Simulation summary

According to DFT (r2SCAN), W2TeS3 [P3m1] has an atomic volume of 20.7 Å3/atom. According to DFT (r2SCAN), RbGa4O(OH)3F8 [P1, no. 1] (nonmagnetic calculation) has an atomic volume of 13.1 Å3/atom.